periodic stack of TiO2 and SnO2 (001) layers sharing one rutile lattice, 2 and 2 cation planes in turn, stress-free, space group P-421m by r2SCAN+rVV10 (remark: not checked against measurements) -> O contribution to the valence band maximum 1, CBM Ti fraction 0.87, CBM Sn fraction 0.10
OH-terminated wz-CoO(0001), 5.7 bridge-bonded OH per nm², a model for cobalt's native oxide, reaction MoCl5 → MoCl4* + Cl*, 1.40 nm² cell, gas at 10 Pa by transition-state theory on HSE06-D3(BJ)//r2SCAN+rVV10 (remark: r2SCAN+rVV10 missed its lab check on sticking probabilities; a higher saddle may lie on the way; a lower path may exist; includes a rearrangement of the surface; its electronic state is in doubt; other bonds change too; the product can fall back, so it assumes a further step that takes 1 s) -> log10 of the net rate per site in s⁻¹ at 150 °C, for this reaction in the absence of competing ones -8.6, log10 of the net rate per site in s⁻¹ at 250 °C, for this reaction in the absence of competing ones -6.9, log10 of the net rate per site in s⁻¹ at 350 °C, for this reaction in the absence of competing ones -5.8, log10 of the net rate per site in s⁻¹ at 450 °C, for this reaction in the absence of competing ones -5.0
wurtzite AlN, Sb_Al, neutral, averaged over directions by PBEsol (partly with r2SCAN force constants) + T-matrix and Boltzmann transport (remark: the same calculation in r2SCAN missed its lab check) -> concentration of defects at which the phonon thermal conductivity at 300 K falls by 10% 1.7e+18 cm⁻³, concentration of defects at which the phonon thermal conductivity at 300 K falls by 50% 3.1e+19 cm⁻³
OH-terminated amorphous HfO2 (6.7 OH nm⁻²), H2O adsorbed on a full inhibitor layer of butylphosphonic acid (bound by BuPO3H2 + OH* → PC4H10O3* + H2O; 3.3 per nm²), 1.19 nm² cell, gas at 10 Pa by transition-state theory on rev-vdW-DF2//r2SCAN+rVV10 (remark: r2SCAN+rVV10 missed its lab check on layers' densities and losses; includes a rearrangement of the surface; one patch of a glass that a learned potential made) -> log10 of the equilibrium site occupancy (fraction of sites) by the intact molecule at 250 °C, neglecting reactions -6.1
diamond cubic Si (space group Fd-3m, No. 227), Au_Si, charge 0, spin 1/2, about C1 symmetry, nucleus: Si with 3 Si at 2.33 to 2.38 Å and 1 Au at 2.44 Å, 3.97 Å from the atom with the most spin by hybrid DFT (HSE06) (remark: not the lowest state that a search found; the ground state is unsure; the isotropic part lacks core polarization) -> ²⁹Si A-tensor principal component of least magnitude -52.7 MHz, intermediate-magnitude principal value of the ²⁹Si hyperfine tensor -54.2 MHz, ²⁹Si A-tensor eigenvalue of greatest magnitude -119 MHz
BAs (space group F-43m, No. 216), laterally shifted antiphase boundary on (110) by PBEsol on r2SCAN geometries (remark: not checked against measurements) -> fault energy per unit area 1489 mJ/m²
elementary step HCOOH* + O* ⟶ HCOO* + OH* on O-precovered Mo(110) at 10.7 O per nm², 1.12 nm² cell by harmonic transition-state theory on optB88-vdW//rev-vdW-DF2 (remark: the same calculation in rev-vdW-DF2 missed its lab check on clean surfaces' barriers; the layer has a lower arrangement that the search missed) -> 300 °C reverse rate constant per site at unit coverages, log10(k/s⁻¹) 6.7
CdTe (space group F-43m, No. 216), perfect dislocation with an angle of 60° between Burgers vector and line direction, Burgers vector 1/2⟨110⟩, line along ⟨110⟩, glide plane (111), core structure: glide set, with a 5/7 ring and a single period, dipole array with cores 22 Å apart by DFT (r2SCAN) (remark: this method missed its lab check; depends a little on where the elastic correction puts the line; the structures' cores lie at unlike spacings) -> E_core − E_core(lowest structure in r2SCAN), Cd/Te core average 0.038 eV/Å
SiGe (space group F-43m), recoiling Si atom, bonded to 4 Ge, 144-atom cell at 0 K, kicked about 3° off [-1-1-1], 68° from pointing at a bonded neighbour, on a line that passes 2.1 Å from the Ge atom 4.1 Å ahead by r2SCAN molecular dynamics (remark: not checked against measurements; from the kinematics of one head-on collision with a free atom) -> lowest Xe ion impact energy that can deliver the threshold recoil for any residual damage 16.4 eV, threshold electron energy for any lasting knock-on damage 110 keV
NiAl (space group Pm-3m), free-standing 3.04 nm thick (110) film, 15 atomic layers, with 8.6 N atoms/nm² adsorbed in an ordered layer on the top face, 300 K, current along [001] by DFT (r2SCAN) (remark: not checked against measurements; the adsorbed layer is unstable against desorbing as molecules) -> ballistic conductance per unit width 31.6 G₀/nm, Sharvin conductance per unit cross section G_Sh/A 0.806 ×10¹⁵ S/m², Sharvin conductance per unit area relative to the bulk value 0.816, relative conductivity σ/σ_bulk (constant-τ approximation, same τ for both) 0.642, ballistic conductance normalized to the clean-film value in the same crystallographic direction 0.855
Rh(111) with a terrace F coverage of 1.0 nm⁻², etch step *Rh + *F → RhF(g) (the Rh is an adatom, and takes F from the terrace), 0.99 nm² cell by r2SCAN+rVV10 (remark: not checked against measurements; r2SCAN+rVV10's magnetism here may be an artefact) -> E_rxn to the adsorbed product state -0.11 eV, energy of reaction forming the adsorbed product, lowest-energy structure found -0.50 eV
the gas-phase ion-pair formation e⁻ + SOF3 → SF3⁺ + O⁻ + e⁻ by ωB97M-V//ωB97X-D3(BJ) (remark: not checked against measurements) -> E_th (thermochemical, 0 K) 10.76 eV
a-Si3N4 with 4.3 NH2/nm² and 4.3 NH/nm², reaction [CH3O3S]* + Ru(tmm)(CO)3 → [CH3O3S]Ru(tmm)(CO)2* + CO (Ru(tmm)(CO)3 = tricarbonyl(trimethylenemethane)ruthenium) at a full inhibitor layer of methanesulfonic acid (bound by MeSO3H + NH2* → CH3SO3* + NH3; 3.4 per nm²), 1.16 nm² cell, gas at 10 Pa by transition-state theory on HSE06-D3(BJ)//r2SCAN+rVV10 (remark: not checked against measurements; an unconfirmed saddle; its edge-sharing tetrahedra may be unusually reactive; one patch of a glass that a learned potential made; the slab has a lower form; with estimated vibrations) -> activation energy of the reaction from the adsorbed state, from the local Arrhenius slope at 250 °C 1.94 eV, log k (base 10, k in s⁻¹) for the surface reaction from the adsorbed state at 250 °C -5.2, log10(k_rev/s⁻¹) at 250 °C 9.1, log10 of the reaction probability per surface collision at 250 °C -17.3
an adlayer of atomic Cl on N-terminated ε-TaN(10-11), 1.12 nm² cell by optB88-vdW//rev-vdW-DF2 (remark: not checked against measurements; the surface itself rearranges) -> average formation energy per adsorbate at a coverage of 10.7 nm⁻², relative to gas-phase Cl2 -2.18 eV, average formation energy per adsorbate at a coverage of 12.5 nm⁻², relative to gas-phase Cl2 -1.83 eV
alpha-Al2O3 (space group R-3c, No. 167), As_O, charge -1 by DFT (r2SCAN) -> mean Bader charge on 2 Al atoms at 2.1 Å from the defect centre 2.43 e, mean Bader charge on 2 Al atoms at 2.2 Å from the defect centre 2.45 e, mean Bader charge on 6 O atoms at 2.8 Å from the defect centre -1.68 e, mean Bader charge on 4 O atoms at 2.9 Å from the defect centre -1.69 e, Bader charge of one O atom 3.0 Å from the defect center -1.69 e
2H-WS2 (P63/mmc) with Br on 1.56% of the S sites (5.7×10²⁰ cm⁻³), bulk layered crystal, periodic array of neutral dopants, at the undoped r2SCAN+rVV10 lattice, no spin-orbit coupling by r2SCAN on r2SCAN+rVV10 geometries (remark: not checked against measurements) -> Fermi level relative to the conduction band minimum in the rigid-band model of the undoped host with the same number of electrons 0.133 eV, DOS at the Fermi level in the rigid-band approximation (undoped host, same electron density) 6.8e+21 per eV per cm³